Calculated properties

interstitial N near the interface of amorphous Al2O3 on amorphous InGaZn4O7, 1.7 Å into the amorphous InGaZn4O7 from interface 1, bonded to 1 Al + 2 O at charge +3, bonded to 1 O + 3 Zn at charge -1 by HSE06 (remark: one site in one model; this method missed its lab check) -> 14N isotropic hyperfine interaction at the main spin-bearing atom, charge state 0 36.8 MHz
N substituting for O, with F added, near the a-HfO₂/a-In₂O₃ interface, in the amorphous In₂O₃, 0.6 Å away from interface 1 by HSE06 (remark: one site in one model; this method missed its lab check) -> 14N isotropic hyperfine interaction at the main spin-bearing atom, charge state +2 18.4 MHz
interstitial N near the interface of HfO2/SiO2 on Si(001) (model 2), 0.3 Å into the amorphous SiO2 from interface 3, the second interface of SiO2 with HfO2, bonded to 1 Hf + 1 O + 1 Si at charge 0, bonded to 1 O + 2 Si at charge -1 by HSE06 (remark: one site in one model; this method missed its lab check) -> 14N isotropic hyperfine interaction at the main spin-bearing atom, charge state 0 27.8 MHz
an O vacancy with added NH near the interface of monoclinic HfO2(001) on amorphous SiO2, 2.0 Å into the amorphous SiO2 from interface 1 by HSE06 (remark: one site in one model; this method missed its lab check) -> 14N isotropic hyperfine interaction at the main spin-bearing atom, charge state +3 22.9 MHz